DFT results

formula & space group & system & method & remark & result \\
\hline
bare Ir(111) slab & - & Cl atom (in ClSi; bonded to Si) of reacted SiCl2 (split into ClSi (on Ir) and Cl (on Ir)), at a coverage of 0.98/nm² & RPBE ΔSCF on r2SCAN+rVV10 geometries & its lab check passed, but had no case like this; other products may be lower & core-level Cl 2p3/2 binding energy (from the Fermi level, calibrated to one measured line) 199.14 eV \\
wurtzite AlN with Zn on 12.5% of the cation sites and Mo on 4.17% of the cation sites & - & stress-free, one quasi-random Al40Zn6Mo2N48 cell & r2SCAN+rVV10 & the gap is narrow, which makes responses unsure & static permittivity perpendicular to c (at fixed strain) 9.31; static permittivity along c (at fixed strain) 11.76 \\
gas-phase dissociative electron attachment e⁻ + RhCp(C2Me2)(CO) → Rh(C2Me2)(CO)⁻ + Cp & - & C2Me2: 2-butyne & r2SCAN-D4//ωB97X-D3(BJ) & not checked against measurements & thermochemical threshold energy at 0 K 1.68 eV \\
MoF(ads) on Mo(111) & - & - & optB88-vdW//rev-vdW-DF2 & the same calculation in rev-vdW-DF2 missed its lab check & formation energy (against Mo(s), HF(g) and H2(g)) -1.65 eV \\
N_O in amorphous In-Ga-Zn-O (In:Ga:Zn = 2:1:2) & - & O site coordinated by one Ga (1.94 Å), two Zn (1.98, 1.99 Å) and one In (2.22 Å) in the pristine host & DD-PBE0 & a learned potential made the glass; not checked against measurements, and a related check on crystals missed; one site in one model; includes a lasting rearrangement of the glass & transition level below conduction band (+1/-1) 1.07 eV; transition level above valence band (+1/-1) 2.17 eV \\
α-cristobalite SiO$_{2}$(101) with OSiMe3 and OH coverages of 2.4 and 2.4 nm⁻² & - & surface C atom (bonded to 3 H, and to C of the adsorbate; 1.4 Å below the adsorbate-free surface's top heavy atom) beside reacted HCOOH (turned into C2H5O2 (with CH3 from the slab, on Si)), at a coverage of 0.61/nm² & r2SCAN on r2SCAN+rVV10 geometries & one of several forms of this termination; other products may be lower & Bader charge of C (ground state) 0.04 e; Bader charge of C (with the core hole, counting its charge) -1.10 e \\
adsorbed TiCl$_{4}$ on β-Ga$_{2}$O$_{3}$(010) after fluorination to 2.9 terminal plus 8.7 bridging F per nm² & - & coverage 0.73 × 10¹⁴ cm⁻², molecular state & r2SCAN+rVV10 & not checked against measurements; the surface is metastable, as it has a lower form & adsorption energy (negative if bound) -1.50 eV \\
LuNiSn & No. 62 & geometry optimized at the r²SCAN level, axis convention b < a < c & PBEsol + Boltzmann transport with a constant mean free path & the same calculation in r2SCAN missed its lab check & apparent carrier density from the size of the mean Hall coefficient at 295 K 2.96 ×10²² cm⁻³; Hall mobility at 295 K per nm of mean free path 1.23 cm²/(V s) \\
SiH3(NEt2) adsorbed on Si(100)-(2×1), with one Cl on each dimer atom & - & coverage 0.85 × 10¹⁴ cm⁻², molecular state & RPBE-D3//r2SCAN+rVV10 & not checked against measurements & adsorption energy (negative if bound) -0.36 eV \\
a free-standing (101) film of 8 cation layers cut from polar orthorhombic (Pca21) ZrO2 & - & polar axis c, with 1 × (O²⁻ added on the positive face and O²⁻ taken off on the negative face) per 37 Å² cell & r2SCAN+rVV10 & not checked against measurements & change from the bulk in the spacing between cation layers 1 and 2 (counted from the polarization's positive face) -9.3 %; change from the bulk in the spacing between cation layers 2 and 3 (counted from the polarization's positive face) 0.6 %; change from the bulk in the spacing between cation layers 3 and 4 (counted from the polarization's positive face) -3.2 %; change from the bulk in the spacing between cation layers 4 and 5 (counted from the polarization's positive face) -0.2 %; change from the bulk in the spacing between cation layers 5 and 6 (counted from the polarization's positive face) -1.6 %; change from the bulk in the spacing between cation layers 6 and 7 (counted from the polarization's positive face) 1.7 % \\
amorphous HfO2 with 6.7 OH per nm² & - & C atom (in C4H10Al; bonded to 3 H and C; one of 2 alike) of the adsorbed product of the step O-H* + AlEt3 → O-AlEt2* + C2H6, coverage 0.84 per nm² & HSE06 ΔSCF on r2SCAN+rVV10 geometries & not checked against measurements; one small patch, and a learned potential made the glass; the product may have lower forms & core-level C 1s binding-energy shift (relative to C bonded to 3 H and C in gaseous AlEt3) -1.44 eV \\
a shorted capacitor of polar (Pca21) Hf0.5Zr0.5O2 (111) between Pt(111) electrodes & - & 6 cation planes thick, ordered alloy, fcc Pt strained to fit the film, abrupt single-domain model, polarization counted from cubic fluorite & r2SCAN+rVV10 & this method missed its lab check; an electrode reconstructed; includes any change in the interface's bonding & change in the electron barrier on polarization switching (pointing away from the electrode minus toward it) -0.01 eV; change in the electron barrier on polarization switching (pointing away from the electrode minus toward it, scaled to a thick film) -0.01 eV; effective screening length -0.002 Å \\
wurtzite GaN & P63mc & Si on Ga's site next to interstitial N, charge 0, Cs symmetry, local vibrational mode: the 7th highest of 11, mostly of atoms other than the defect's N and Si, in a phonon gap & r2SCAN meta-GGA & its lab check passed, but had no case like this & harmonic wavenumber 515 cm-1 \\
SiTi & No. 62 & F$_\text{i}$, most favorable position, F surrounded by 4 Ti and 4 Si atoms, supplied by HF decomposition with H$_{2}$ evolution & RPBE on rescaled r2SCAN geometries & not checked against measurements & solution energy (without zero-point energy) 2.63 eV; solution energy (with zero-point energy from r2SCAN) 2.59 eV \\
the gas-phase dissociative electron attachment e⁻ + MgH(OEt) → MgH⁻ + OEt & - & - & B2GP-PLYP-D3(BJ)//ωB97X-D3(BJ) & not checked against measurements; a structure keeps a stray imaginary mode & thermochemical threshold energy at 0 K 3.46 eV \\
amorphous Al$_{2}$O$_{3}$ surface at a coverage of 7.2 OH per nm² & - & N atom (bonded to H, C and N; donating an H bond to O) of intact adsorbed 1,2,4-triazole, at a coverage of 0.90/nm² & r2SCAN+rVV10 & one small patch, and a learned potential made the glass; the surface is metastable, as it has a lower form & bond length N-H 1.04 Å; bond length N-C 1.34 Å; bond length N-N 1.35 Å; hydrogen-bond length from H to its acceptor (donated to O) 1.83 Å; height above the adsorbate-free surface's top heavy atom 0.9 Å \\
the aqueous cleavage of the Ge-O bond of Ge(OH)F2-OGe(OH)3 (a cluster model of GeO2) by HF & - & 3 further explicit waters, etchant at 1 mol/L, associative path & LC-ωPBE-D3(BJ)/SMD//B3LYP-D4 & this method missed its lab check; in ωB97M-V/SMD it lies below a neighboring minimum, so is no barrier from that side & Gibbs energy of the first transition state relative to the separated reactants (Ge-F forms and H transfer, 25 °C) 21.2 kJ/mol; Gibbs energy of the third transition state relative to the separated reactants (H transfer, 25 °C) -9.0 kJ/mol; Gibbs energy of the fourth transition state relative to the separated reactants (H transfer, 25 °C) -2.8 kJ/mol \\
single interstitial Al atom in a-TiB$_{2}$ & - & optimized from starting points in the largest free-volume pockets, avg. over sites & r2SCAN meta-GGA & this method missed its lab check; a learned potential made the glass; the glass settled further at some sites; other atoms move most in some hops; single hops understate the barrier to diffusion & barrier of the easiest single hop 2.21 eV; solution energy at the easiest hop's saddle (against bulk Al) 2.13 eV \\
wurtzite AlN & P63mc & As on Al's site, charge +1, spin 1/2, about Cs symmetry, nucleus: Al with 4 N at 1.88 to 1.90 Å, 4.68 Å from the atom with the most spin, mean of 2 alike & PBEsol on HSE06 geometries & this charge is never the stable one & quadrupole coupling eQVzz/h of ²⁷Al 1.87 MHz; net spin on the atom (in its Voronoi cell) 0.003 electrons \\
amorphous Al2O3 on β-Ga2O3(-201) & - & mean line of the regular O atoms inside the β-Ga2O3 in a stack & r2SCAN ΔSCF on HSE06 geometries & one small model of the interface; the glass has partly ordered & core-level O 1s binding energy (from the valence band maximum of β-Ga2O3, calibrated to one measured line) 528.56 eV \\
substrate-free TiO$_{2}$ film (tetragonal rutile, P42/mnm) with (101) orientation and 6 layers of cations & - & 2 by 1 cell, each surface having taken up 5 H$_{2}$O for every 50 Å² & r2SCAN on r2SCAN+rVV10 geometries & not checked against measurements; some molecules are loosely bound and turn easily; sensitive to the arrangement of H & magnitude of the difference between its faces' vacuum levels 0.28 eV \\
As-site-doped InAs (F-43m) with 5.6×10²⁰ Bi atoms per cm³ (3.12% of that sublattice) & - & neutral dopant in a periodic supercell, lattice parameters fixed at undoped r2SCAN+rVV10 values, -43m site symmetry & r2SCAN meta-GGA & not checked against measurements & mean nearest-neighbor distance of Bi 2.817 Å; displacement of Bi from the lattice site 0.00 Å; mean nearest-neighbor distance of the replaced atom in the undoped host 2.634 Å \\
aqueous [Au(C3H4N2)(H2O)3]³⁺ & - & square planar, singlet, ligand bound by 1 ring N, protonated at ring N; ligand, in any protonation state: imidazole & ωB97M-V/SMD//B3LYP-D4 with no outer waters & - & Wiberg bond order from Au to the ligand's ring N 0.55; lowest Wiberg bond order from Au to water 0.31; highest Wiberg bond order from Au to water 0.41 \\
La/Al co-substituted Sr$_{3}$Ti$_{2}$O$_{7}$ (Ruddlesden-Popper phase, 2 La replacing Sr and 2 Al replacing Ti in 2 f.u.) & - & lowest arrangement found, stress-free, space group Cmcm, the ideal Ruddlesden-Popper cell's axes a ≤ b & DFT-LDA & the same calculation in r2SCAN+rVV10 missed its lab check & soft-mode frequency along a 161 cm-1; soft-mode frequency along b 161 cm-1; soft-mode frequency along c 209 cm-1; soft-mode share of the ionic permittivity along a 0.28; soft-mode share of the ionic permittivity along b 0.28; soft-mode share of the ionic permittivity along c 0.49 \\
Si-alloyed polar Pca2₁ HfO$_{2}$ with Si on 6.25% of cation sites & - & Hf$_{30}$Si$_{2}$O$_{64}$ SQS (one configuration), (111) film strained biaxially by +1%, collective polarization reversal with role reversal of polar and spacer layers & DFT-LDA & the same calculation in r2SCAN+rVV10 missed its lab check; real films switch at far lower fields & intrinsic coercive field from the path's steepest slope (forward) 12.7 MV/cm; intrinsic coercive field from the path's steepest slope (backward) 12.7 MV/cm \\
Si–Si bond cleavage by HF in water at the (100)-like Si(OH)F-Si edge site of the H-terminated Si10 cage cluster & - & 3 additional explicit water molecules, 1 M etchant, associative mechanism & LC-ωPBE-D3(BJ)/SMD//B3LYP-D4 & this method missed its lab check; in ωB97M-V/SMD it lies below a neighboring minimum, so is no barrier from that side & Gibbs energy of the third transition state relative to the separated reactants (2 H transfers, 25 °C) 57.7 kJ/mol \\
monoclinic P21/c HfO$_{2}$ with 9.38% cation-site Co doping and 4.69% of O sites vacant for charge compensation & - & zero stress, one Hf$_{29}$Co$_{3}$O$_{61}$ special quasirandom structure (SQS) & r2SCAN+rVV10 & - & monoclinic angle 99.3 degrees; volume per cation site 34.03 Å³; net spin moment of the cell (from a start with parallel spins) 9 μB \\
amorphous InGaZnO$_{4}$ with a low mass density of 5.53 g cm⁻³ & - & Zn atom (bonded to 4 O; 3.43 Å from the defect) at interstitial H (charge -1; as a hydroxyl; nearest metals Zn at 2.4 Å, Ga at 2.5 Å, In at 2.5 Å, In at 2.8 Å and Ga at 3.2 Å) & HSE06 on r2SCAN geometries & such values missed their lab check; a learned potential made the glass; metals trap two of the electrons, and in HSE06 such forms are almost never as stable as charge +1; includes a lasting rearrangement of the glass & quadrupole coupling C_Q of ⁶⁷Zn -21.1 MHz \\
the gas-phase dissociative electron attachment e⁻ + ClCN → CCl⁻ + N & - & parent molecule: cyanogen chloride & CCSD(T)//ωB97X-D3(BJ) & not checked against measurements & thermochemical threshold energy at 0 K 6.62 eV \\
gas-phase reaction BMe2(nPr) → BMe2 + nPr & - & - & a collision-limit estimate on CCSD(T)//PBE0-D3(BJ) & not checked against measurements & log10 of an upper bound on the high-pressure rate constant in s⁻¹ (200 °C) -26.2; log10 of an upper bound on the high-pressure rate constant in s⁻¹ (300 °C) -18.1; log10 of an upper bound on the high-pressure rate constant in s⁻¹ (400 °C) -12.5 \\
SnCl4 adsorbed on bare Co(0001) & - & coverage 1.19 per nm², reacted: split into Sn (on Co) and 4 × Cl (on Co), 4 Sn-Cl bonds opened & rev-vdW-DF2 & the same calculation in r2SCAN+rVV10 missed its lab check & reactive adsorption energy from the gas (negative if exothermic) -5.36 eV \\
hcp Ru (10$\bar{1}$0) facet carrying one Ta adatom per cell & - & cleaved so that the top layer lies 0.78 Å above the next layer, surface cell of 92 Å² & r2SCAN + Boltzmann transport & this method missed its lab check & diffuseness 1 - p of electron scattering (share of drift momentum lost, 0 if specular) 0.722; added resistivity times thickness per surface of a thick film (averaged over current directions) 4.88 μΩ cm nm; added resistivity times thickness per surface of a thick film (current along [1-210]) 6.23 μΩ cm nm; added resistivity times thickness per surface of a thick film (current along [0001]) 3.53 μΩ cm nm; diffuse-scattering cross-section per defect 24.7 Å²; rise in resistivity times thickness over the clean surface's, scaled to one defect per nm² 1.67 μΩ cm nm \\